With DD-r²SCANH with spin-orbit coupling, we obtain for ZrSnO4 (Pmmm) a difference between the lowest direct and fundamental band gaps (E_dir − E_g) in DD-r2SCANH of 0.00 eV.